First-principles data

When beta-LiAl (Fd-3m) is calculated with AM05, the lattice constant a is 6.318 angstrom. In the lab, LiAl (Fd-3m) shows a = 6.36 Å (B32 (NaTl type)).

We ran rVV10 on CaTaO<sub>2</sub>N (Pmc2<sub>1</sub>) and found that its lattice constant a is 7.872 angstrom, its b lattice parameter is 5.600 angstrom and its c is 5.726 angstrom.